A neutral P atom on Sb's site in bare InSb(110) surface (lateral cell area of 1.80 nm²) was studied in r2SCAN+rVV10, where its Bader charge of the P atom (in the top atomic layer) equals -0.83 e, its Bader charge of the P atom (in the second atomic layer) equals -0.93 e, its Bader charge of the P atom (in the third atomic layer) equals -0.92 e, its Bader charge of the P atom (in the fourth atomic layer) equals -0.92 e and its Bader charge of the P atom (in the sixth atomic layer) equals -0.92 e. The P_Y defect in yttrium aluminum garnet (Y3Al5O12) was studied in r2SCAN, where its Bader charge of the P atom (defect charge -2) equals 0.65 e. Within r2SCAN, P on O's site in β-Ga2O3 (C2/m) (on the 4i site with 3 Ga neighbours at a mean 1.87 Å) is found to have a Bader charge of the P atom (defect charge +7) of 3.91 e and a Bader charge of the P atom (defect charge +5) of 3.90 e. Within r2SCAN, the P_O defect in monoclinic hafnium(IV) oxide (Wyckoff 4e, neighbour shell 3 × Hf + 1 × O, d_avg = 2.19 Å) is found to have a Bader charge of the P atom (defect charge +7) of 3.90 e and a Bader charge of the P atom (defect charge -3) of -1.58 e.